Simulation summary

reaction CO* → C* + O* on Si-terminated tetragonal WSi2(112) precovered with 9.6 CO per nm², surface cell area 1.24 nm²
functional: rev-vdW-DF2
remark: the layer has a lower arrangement that the search missed; the surface itself rearranges; the search may have missed a lower arrangement of the layer; may include a further rebuilding of the surface; the layer is metastable
length of the breaking C-O bond in the transition state: 1.92 Å
abs(ν_imag) at the TS, rigid slab: 234 cm^-1
net QTAIM charge on the adsorbate in the transition state: -3.06 e
ΔE_ZPE‡ for the forward reaction: -0.04 eV

dissociation of adsorbed CH3CH(CH3)O into adsorbed CH3CHCH3 and O on the Si/Ti-terminated Ti5Si3(0001) surface
functional: rev-vdW-DF2
remark: the program warned about an electronic state
length of the breaking C-O bond in the transition state: 2.06 Å
abs(ν_imag) at the TS, rigid slab: 414 cm^-1
ΔE_ZPE‡ for the forward reaction: -0.12 eV

dissociation of adsorbed CCO into adsorbed C2 and O on Rh(100)
functional: rev-vdW-DF2
length of the breaking C-O bond in the transition state: 1.90 Å
abs(ν_imag) at the TS, rigid slab: 447 cm^-1
net QTAIM charge on the adsorbate in the transition state: -1.08 e
ΔE_ZPE‡ for the forward reaction: -0.10 eV

HCOOH* → HCO* + OH* on the Ir(211) surface with 1.6 (Cp) nm⁻² preadsorbed, surface cell area 1.82 nm²
functional: rev-vdW-DF2
length of the breaking C-O bond in the transition state: 1.83 Å
abs(ν_imag) at the TS, rigid slab: 275 cm^-1
net QTAIM charge on the adsorbate in the transition state: -0.64 e
ΔE_ZPE‡ for the forward reaction: -0.04 eV

reaction CH2OH* → CH2* + OH* on Al-terminated D0₂₃-ZrAl3(110)
functional: rev-vdW-DF2
length of the breaking C-O bond in the transition state: 2.25 Å
abs(ν_imag) at the TS, rigid slab: 238 cm^-1
net QTAIM charge on the adsorbate in the transition state: -1.35 e
ΔE_ZPE‡ for the forward reaction: -0.12 eV